Simulation summary

Compound  Case  Method  Remark  Result
amorphous ternary oxide containing indium and gallium in a mole ratio of 1 to 1  O atom (bonded to 3 In and 1 Ga at 1.99 to 2.26 Å) (the lower in coupling of 2 such), pristine, quenched model 6  r2SCAN with semicore states  such values missed their lab check; a learned potential made the glass  NQCC C_Q for ¹⁷O -1.92 MHz
amorphous indium gallium zinc oxide with an atomic ratio of In:Ga:Zn = 2:1:3  O atom (bonded to 1 In and 3 Zn; 3.11 Å from the defect) at an O vacancy holding one H (charge +1; as H on metal; the missing O was bonded to 1 In, 1 Ga and 1 Zn; nearest metals Zn at 1.9 Å, In at 2.2 Å, In at 3.0 Å, Zn at 3.1 Å and Zn at 3.1 Å)  HSE06 on r2SCAN geometries  such values missed their lab check; a learned potential made the glass; includes a lasting rearrangement of the glass; the sign means little, as η is near 1  NQCC C_Q for ¹⁷O -1.84 MHz
amorphous indium gallium zinc oxide with an atomic ratio of In:Ga:Zn = 5:1:3  O atom (neighbours Zn at 1.98 Å (which has 5 O), In at 2.13 Å (6 O), In at 2.20 Å (4 O), In at 2.23 Å (6 O); 3.9 Å from the defect) at an O vacancy holding one H (charge -1; as H on metal; the missing O was bonded to 4 In; nearest metals In at 1.8 Å, In at 1.9 Å, In at 2.1 Å, In at 2.8 Å and Ga at 3.7 Å)  HSE06 on r2SCAN geometries  such values missed their lab check; a learned potential made the glass; it may ionize in a larger cell; metals trap two of the electrons, and in HSE06 such forms are almost never as stable as charge +1; the sign means little, as η is near 1  NQCC C_Q for ¹⁷O 3.19 MHz; asymmetry parameter η of the electric field gradient tensor 0.91
amorphous In-Zn oxide (In:Zn = 2:1)  O atom (bonded to 2 In and 1 Zn at 1.92 to 2.06 Å), defect-free, quenched sample 4  LAK on r2SCAN geometries  such values missed their lab check; a learned potential made the glass  NQCC C_Q for ¹⁷O 4.21 MHz
amorphous indium gallium zinc oxide with an atomic ratio of In:Ga:Zn = 3:2:1  O atom (bonded to 1 In and 2 Ga; 3.18 Å from the defect) at an O vacancy (charge 0; the missing O was bonded to 4 In; nearest metals In at 1.7 Å, In at 2.1 Å, In at 2.1 Å, In at 2.3 Å and Ga at 3.3 Å)  DFT (r2SCAN)  such values missed their lab check; a learned potential made the glass  NQCC C_Q for ¹⁷O 4.34 MHz; asymmetry parameter η of the electric field gradient tensor 0.52
amorphous In-Ga oxide (In:Ga = 1:2)  O atom (bonded to 3 Ga; 3.84 Å from the defect) at interstitial H (charge -1; as a hydroxyl; nearest metals Ga at 2.5 Å, Ga at 2.6 Å, In at 2.6 Å, Ga at 2.8 Å and In at 2.8 Å)  HSE06 on r2SCAN geometries  such values missed their lab check; a learned potential made the glass; metals trap two of the electrons, and in HSE06 such forms are almost never as stable as charge +1; includes a lasting rearrangement of the glass  NQCC C_Q for ¹⁷O 4.98 MHz
amorphous indium gallium zinc oxide with an atomic ratio of In:Ga:Zn = 4:1:1  O atom (bonded to 5 In at 2.19 to 2.46 Å), pristine, quenched model 6  r2SCAN with semicore states  such values missed their lab check; a learned potential made the glass  NQCC C_Q for ¹⁷O 1.23 MHz
amorphous ternary oxide containing gallium and zinc in a mole ratio of 1 to 1  O atom (bonded to 2 Ga and 1 Zn; 2.90 Å from the defect) at an O vacancy (charge +2; the missing O was bonded to 2 Ga and 1 Zn; nearest metals Zn at 2.5 Å, Ga at 2.9 Å, Ga at 2.9 Å, Zn at 2.9 Å and Ga at 3.1 Å)  HSE06 on r2SCAN geometries  such values missed their lab check; a learned potential made the glass; includes a lasting rearrangement of the glass  NQCC C_Q for ¹⁷O 4.81 MHz